Simulation summary

MS-PBEl gives CaHgBr$_2$ (R$\bar{3}$m, #166) (remark: doubtful: it relaxed to a cell whose proportions differ from the given one's by over 8%) an orientationally averaged effective hole mass (harmonic average) of 1.716 m₀.
hybrid DFT (HSE06) predicts that Cd$_5$HgTe$_6$ (P31m, #157) has an orientationally averaged effective hole mass (harmonic average) of 0.235 m₀.
DFT-PBEsol gives KNaYScS4 (P2/m) an orientationally averaged effective hole mass (harmonic average) of 0.499 m₀, a G$_H$ of 30.94 GPa, an E$_{Hill}$ of 77.02 GPa, a VRH Poisson's ratio of 0.245 and a longitudinal acoustic velocity (polycrystalline average) of 5.550 km/s.
PBEsol+D3(BJ) gives Ba2GaO3Br (P4/nmm) an orientationally averaged effective hole mass (harmonic average) of 1.628 m₀.
DFT (LDA) gives K$_2$Li$_2$TiS$_4$ (C222, #21) an orientationally averaged effective hole mass (harmonic average) of 0.902 m₀.
r2SCAN+rVV10 predicts that Cd$_2$BiSbO$_6$ (R$\bar{3}$, #148) has an orientationally averaged effective hole mass (harmonic average) of 1.333 m₀.
DFT-PBEsol gives In$_4$Al$_3$N$_7$ (R3m, #160) an orientationally averaged effective hole mass (harmonic average) of 0.321 m₀, a G$_H$ of 67.77 GPa, an E$_{Hill}$ of 177.7 GPa, a C11 of 260.8 GPa and a C12 of 103.0 GPa.
TASK predicts that ZnAlPS (R3m, #160) has an orientationally averaged effective hole mass (harmonic average) of 0.420 m₀.
LAK gives Sc$_3$LuO$_6$ (P3m1, #156) an orientationally averaged effective hole mass (harmonic average) of 0.938 m₀.
DFT (r2SCAN) predicts that LuScAu$_2$O$_6$ (P2/m, #10) (remark: doubtful) has an orientationally averaged effective hole mass (harmonic average) of 0.934 m₀.
DFT (r2SCAN) gives GaB$_4$N$_3$P$_2$ (Imm2, #44) an orientationally averaged effective hole mass (harmonic average) of 0.410 m₀.
DFT (LDA) predicts that In2SSe2 (I41md) has an orientationally averaged effective hole mass (harmonic average) of 0.375 m₀.
optPBE-vdW gives BaAgAuSe$_2$ (Cmme, #67) an orientationally averaged effective hole mass (harmonic average) of 0.321 m₀.
DFT (r2SCAN) gives CsAlSe$_2$ (Ama2, #40) (remark: doubtful) an orientationally averaged effective hole mass (harmonic average) of 2.297 m₀.
TASK predicts that RbScTe$_2$ (P$\bar{3}$m1, #164) has an orientationally averaged effective hole mass (harmonic average) of 0.369 m₀.
DFT-PBEsol gives MgGaAlSeSTe$_2$ (P1, #1) an orientationally averaged effective hole mass (harmonic average) of 0.794 m₀, a G$_H$ of 16.76 GPa, an E$_{Hill}$ of 42.85 GPa, a frequency of the highest optical mode at Γ in the computed cell of 398.8 cm^-1, a mixing enthalpy with respect to P1 MgGaAlSe$_2$Te$_2$ and P1 MgGaAlS$_2$Te$_2$ of 0.655 meV/atom and a VRH Poisson's ratio of 0.278.